{"compound": "amorphous Si3N4 with 4.3 NH2 and 4.3 NH per nm²", "system": "tricarbonyl(trimethylenemethane)ruthenium adsorbed on a full inhibitor layer of trichloro(propyl)silane (bound by Si(nPr)Cl3 + H* → SiC3H7Cl2* + HCl; 2.6 per nm²), 1.16 nm² cell, gas at 10 Pa", "method": "transition-state theory on ωB97M-V//r²SCAN+rVV10", "remark": "not checked against measurements; one patch of a glass that a learned potential made; the slab has a lower form; with estimated vibrations", "log10 of the equilibrium fractional coverage by the intact molecule, ignoring reactions (250 °C)": -7.8}
{"compound": "clean Mo(110)", "system": "bis(ethylcyclopentadienyl)ruthenium adsorbed on a full inhibitor layer of acetic acid (bound by AcOH → C2H3O* + O* + ½ H2; 3.9 per nm²), 1.54 nm² cell, gas at 10 Pa", "method": "transition-state theory on rev-vdW-DF2//r²SCAN+rVV10", "remark": "not checked against measurements; with estimated vibrations", "log10 of the equilibrium fractional coverage by the intact molecule, ignoring reactions (250 °C)": -6.8}
{"compound": "CoSi₂(111) (bare, Si-Co-Si termination)", "system": "HfCl4 adsorbed, 1.10 nm² cell, gas at 10 Pa", "method": "transition-state theory on optB88-vdW//r²SCAN+rVV10", "remark": "not checked against measurements", "log10 of the equilibrium fractional coverage by the intact molecule, ignoring reactions (250 °C)": -6.6}
{"compound": "TiN(111), with a full layer of O in the places of the next N, and H on one O in three", "system": "HfI4 adsorbed, 0.93 nm² cell, gas at 10 Pa", "method": "transition-state theory on optB88-vdW//r²SCAN+rVV10", "remark": "not checked against measurements", "log10 of the equilibrium fractional coverage by the intact molecule, ignoring reactions (250 °C)": -1.0}
{"compound": "clean Ru(0001)", "system": "(ethylcyclopentadienyl)(pyrrolyl)ruthenium adsorbed on a full inhibitor layer of butanethiol (bound by BuSH → C4H9S* + ½ H2; 5.7 per nm²), 1.57 nm² cell, gas at 10 Pa", "method": "transition-state theory on optB88-vdW//r²SCAN+rVV10", "remark": "not checked against measurements; with estimated vibrations", "log10 of the equilibrium fractional coverage by the intact molecule, ignoring reactions (250 °C)": -8.3}
{"compound": "clean W(110)", "system": "HfCl4 adsorbed on a full inhibitor layer of diethyl disulfide (bound by Et2S2 → 2 C2H5S*; 2.7 per nm²), 1.48 nm² cell, gas at 10 Pa", "method": "transition-state theory on r²SCAN+rVV10", "remark": "not checked against measurements; with estimated vibrations", "log10 of the equilibrium fractional coverage by the intact molecule, ignoring reactions (250 °C)": -9.1}
{"compound": "hydroxylated monoclinic ZrO2(-111), with 4.5 bridging OH per nm²", "system": "H2O adsorbed on a full inhibitor layer of bis(dimethylamino)dimethylsilane (bound by SiMe2(NMe2)2 + H* → SiC4H12N* + C2H7N; 2.3 per nm²), 1.33 nm² cell, gas at 10 Pa", "method": "transition-state theory on optB88-vdW//r²SCAN+rVV10", "remark": "r2SCAN+rVV10 missed its lab check on layers' densities and losses", "log10 of the equilibrium fractional coverage by the intact molecule, ignoring reactions (250 °C)": -3.6}
{"compound": "amorphous Al₂O₃ with 7.2 OH/nm²", "system": "MoCl5 adsorbed on a full inhibitor layer of CF3C2H4SH (bound by CF3C2H4SH + OH* → C3H4SF3* + H2O; 2.7 per nm²), less one molecule per cell,, 1.11 nm² cell, gas at 10 Pa", "method": "transition-state theory on optB88-vdW//r²SCAN+rVV10", "remark": "not checked against measurements; one patch of a glass that a learned potential made; the slab has a lower form; with estimated vibrations", "log10 of the equilibrium fractional coverage by the intact molecule, ignoring reactions (400 °C)": -0.8}